First-principles data

Q: What does ωB97M(2) with measured sublimation enthalpies and rev-vdW-DF2's formation energy of the solid give for the reaction Mo((CH3)3CN)2(N(CH3)2)2(g) + 2 SiH2I2(g) → MoSi2(s) + (CH3)3CNH2(g) + CH3C(CH2)CH3(g) + 2 CH3NCH2(g) + 1/2 H2(g) + 1/2 N2(g) + 4 HI(g) (remark: the same calculation in ωB97M-V missed its lab check)?
A: The heat of reaction at 298 K (ΔH) is 2.25 eV.

Q: What does ωB97M-V/SMD//B3LYP-D4 with no outer waters give for aqueous [Ni(C2O4)(OH)(H2O)3]⁻ (octahedral, triplet, ligand bound by 2 carboxyl O; ligand, in any protonation state: oxalate)?
A: The net atomic charge of nickel from intrinsic atomic orbitals is 1.38 e, the intrinsic atomic orbital charge on the oxalate ligand is -1.78 e, the average IAO charge per water ligand is 0.07 e, the net IAO charge on coordinated hydroxide is -0.82 e, the net atomic charge of the most positive H from IAO population analysis is 0.429 e and the atomic spin population of nickel is 1.77.

Q: What does binary-encounter-Bethe (BEB) theory on Hartree-Fock orbitals with an ωB97M-V threshold give for gaseous SiCl(NMe2)3 (name: chlorotris(dimethylamino)silane) (remark: not checked against measurements)?
A: The total electron-impact ionization cross section at 70 eV is 28.8 Å², the total electron-impact ionization cross section at 100 eV is 28.2 Å², the total electron-impact ionization cross section at 200 eV is 22.4 Å², the total electron-impact ionization cross section at 500 eV is 13.1 Å² and the total electron-impact ionization cross section at 1000 eV is 7.92 Å².

Q: What does ωB97M-V/SMD//B3LYP-D4 give for the first transition state in the aqueous oxidation of the Si-Si bond of Si(AsH2)(SiH3)(OH)-SiH3 (a cluster model of silicon with arsenic) by HO2⁻ (3 further explicit waters, etchant at 1 mol/L, multistep oxidation; at this point: Si-O forms)?
A: The Wiberg bond index (WBI) for the Si-Si bond to the departing group is 0.95, the partial charge on the central Si from IAO population analysis is 0.69 e, the IAO-derived partial atomic charge on the Si being displaced is 0.36 e and the Wiberg index for the partially formed Si-O bond is 0.15.

Task: estimate the rev-vdW-DF2//PBE0-D3(BJ) result for the gas-phase reaction WO2Br → WOBr + O (remark: not checked against measurements).
Answer: enthalpy change for the reaction at 298 K 744.7 kJ/mol

Task: estimate the a mean-field microkinetic model on r²SCAN+rVV10//rev-vdW-DF2 (worse than guessing on published processes) result for thermal atomic layer deposition of iridium on Ir(111) from iridium acetylacetonate (Ir(acac)3) and O3 (doses: 10 Pa for 2 s then 100 Pa for 10 s, with 5 s purges, acac: acetylacetonate) (remark: this model missed its lab check; the model has no sink for the precursor's carbon, so any that stays limits growth; saturation is unsure, as dense layers rebuild the surface; self-limited growth).
Answer: net Ir GPC at 300 °C 0.99 atoms/nm² and net Ir GPC at 400 °C 0.90 atoms/nm²

Task: estimate the a mean-field microkinetic model on RPBE//rev-vdW-DF2 (worse than guessing on published processes) result for Mo-on-Mo(110) thermal ALD with H2O dosed after Mo((CH3)3CN)2(N(CH3)2)2 (doses: 10 Pa for 2 s then 100 Pa for 10 s, with 5 s purges) (remark: this model missed its lab check; the model has no sink for the precursor's carbon, so any that stays limits growth; saturation is unsure, as dense layers rebuild the surface; no growth of Mo, with solid Mo4O11 favoured; that may be false, as this functional puts deposition too far uphill).
Answer: net Mo GPC at 400 °C 0.00 atoms/nm²

Task: estimate the r²SCAN+rVV10 result for Rh_4/α-cristobalite SiO2(101) with 4.9 single Si–OH groups per nm² (lowest-energy non-flat-lying structure) (remark: may include a change of the surface itself).
Answer: closest Rh···Rh contact within the cluster 2.37 Å, distance to the nearest surface H atom 2.20 Å, q_B(cluster) 0.13 e, total Hirshfeld spin moment of the cluster 0.0 Bohr magnetons and adhesion energy of the cluster to the support, without cluster relaxation energy (positive = attractive) 2.00 eV

Q: What does r²SCAN+rVV10 give for Si2Cl6 on substrate-free monolayer h-BN (molecular adsorption, coverage 0.74 nm⁻²)?
A: The E_def,surf is 0.00 eV, the ΔE_def of the adsorbate is 0.07 eV, the E_int between the deformed adsorbate and surface is -0.52 eV and the E_ads,nl (nonlocal dispersion part of the adsorption energy) is -0.37 eV.

Q: What does DFT-LDA give for antipolar orthorhombic (Pbca) ZrO2 with Bi on 6.25% of the cation sites and compensating vacancies on 1.56% of the O sites (stress-free, one quasi-random Zr30Bi2O63 cell) (remark: not checked against measurements)?
A: The short lattice constant of the pseudocubic cell is 5.001 Å, the length of the middle pseudocubic axis is 5.065 Å and the longest cell edge in the pseudocubic setting is 5.237 Å.

Task: estimate the r2SCAN meta-GGA result for AlN (#186) (hexagonal wurtzite, hydrostatic pressure held at 8 GPa, stretched along [0001], other stresses kept at their hydrostatic values, stress and strain zeroed after pressurization).
Answer: [2-1-10] lateral strain at a longitudinal tensile strain of 15% -1.7 %, [2-1-10] lateral strain at a longitudinal tensile strain of 17.5% -1.7 %, [2-1-10] lateral strain at a longitudinal tensile strain of 20% -1.6 % and [2-1-10] lateral strain at a longitudinal tensile strain of 22.5% -1.4 %

Q: What does HSE06 hybrid DFT give for W_Hf defect near the interface between amorphous HfO2 and the amorphous InGa3Zn2O8 beneath it (site in the amorphous HfO2 film, 0.6 Å off interface 2, CN = 6 (O)) (remark: one site in one model)?
A: The total spin magnetic moment (q = +1) is 1 Bohr magnetons, the d(W–O), shortest bond of the W atom, q = +1 is 1.818 Å, the IAO charge of the W atom, charge state +1 is 1.82 e and the peak single-atom spin from Hirshfeld population analysis, on W, in the +1 charge state is 0.76 Bohr magnetons.